First-principles data

## Si(100)-(2×1):Cl with one Cl on each dimer atom, etch step (*Si)2SiCl2 + Cl2(g) → (*Si)SiCl3 + *SiCl (Cl2 breaking the Si-Si back bond; once the site has reacted with 1 Cl2), lateral cell area of 1.18 nm²
HSE06-D3(BJ)//r2SCAN+rVV10 results
remark: r2SCAN+rVV10 missed its lab check on barriers; a lower path may exist; includes the strain of a crowded layer
activation barrier (from the adsorbed state): 0.69 eV
transition-state energy (relative to the separated reactants): 0.47 eV
reverse barrier: 3.11 eV
overall barrier (largest rise from any state to a later one): 0.69 eV

## amorphous SiO₂ with a surface OH concentration of 4.1 per nm², reaction O-H* + (O)2GaEt* → (O)3Ga* + C2H6 (later ligand exchange; following O-H* + GaEt3 → O-GaEt2* + C2H6 and then O-H* + O-GaEt2* → (O)2GaEt* + C2H6; the grafted Ga is bonded to two O of the surface), 1.45 nm² slab cell
HSE06-D3(BJ)//r2SCAN+rVV10 results
remark: r2SCAN+rVV10 missed its lab check on barriers; may be largely strain; one patch of a glass that a learned potential made
activation barrier: 1.94 eV
reverse barrier (from the adsorbed products): 1.18 eV

## pristine (10-10) facet of β-phase Si₃N₄, etch step SOCl2(g) → Cl (on 1 Si) + SOCl (on 1 N), with the surface's N-Si parted (SOCl2 breaking its S-Cl bond), periodic slab with a lateral area of 1.32 nm²
r2SCAN+rVV10 results
remark: not checked against measurements; no saddle was found
activation barrier (from the start of the path): 0.00 eV

## Si(001)-(2×1):H with a single Ge atom directly beneath the reaction site, reaction PH3(g) + H* → PH2* + H2(g) (exchange with a surface group; the two bonds swap partners) at a surface Si atom, 2.36 nm² slab cell
HSE06-D3(BJ)//r2SCAN+rVV10 results
remark: not checked against measurements
activation barrier (from the adsorbed state): 2.14 eV
transition-state energy (relative to the separated reactants): 1.82 eV
reverse barrier (from the adsorbed products): 2.24 eV
overall barrier (largest rise from any state to a later one, desorption included): 2.14 eV

## Ge(100)-(2×1):H with one H per dimer atom, reaction Ge-H* + BuSH → Ge-SBu* + H2 (BuSH = butanethiol), lateral cell area: 1.28 nm²
ωB97M-V//r2SCAN+rVV10 results
remark: r2SCAN+rVV10 missed its lab check on barriers
activation barrier (from the adsorbed state): 2.19 eV
transition-state energy (relative to the separated reactants): 1.70 eV

## hydroxylated monoclinic HfO₂(-111) with 2.3 terminal and 2.3 bridging OH/nm², reaction O-H* + GaEt3 → O-GaEt2* + C2H6 (first ligand exchange), 1.31 nm² slab cell
HSE06-D3(BJ)//r2SCAN+rVV10 results
remark: r2SCAN+rVV10 missed its lab check on barriers; a higher saddle may lie on the way; other bonds change too
activation barrier (from the adsorbed state): 0.81 eV
transition-state energy (relative to the separated reactants): -0.89 eV
reverse barrier (from the adsorbed products): 0.94 eV

## H-covered Si(001)-2×1, with one C atom just under the site, reaction H* + H* → H2(g) (recombinative desorption) at the two atoms of one dimer (Si-H and Si-H), 2.36 nm² cell
r2SCAN+rVV10 results
remark: this method missed its lab check on barriers
activation barrier: 2.66 eV
reverse barrier (from the adsorbed products): 0.46 eV

## OH-terminated amorphous Al₂O₃ (7.2 OH nm⁻²), reaction C4H12NOSi* + H* → C4H13NOSi at a full inhibitor layer of bis(dimethylamino)dimethylsilane (bound by SiMe2(NMe2)2 + H* → SiC4H12N* + C2H7N; 1.8 per nm²), lateral cell area: 1.11 nm²
r2SCAN+rVV10 results
remark: this method missed its lab check on layers' densities and losses; one patch of a glass that a learned potential made; the slab has a lower form
activation barrier: 0.45 eV
reaction energy (to the adsorbed products): 0.38 eV
reaction energy (to the separated products): 1.76 eV
desorption energy of the gaseous product: 1.38 eV